| Formula | Theory | Remark | Relative energy vs. R3̄m ordering [meV atom⁻¹] |
|---|---|---|---|
| L10 PdAu | LAK | doubtful: it includes the strain energy of another functional's geometry | -22.90 |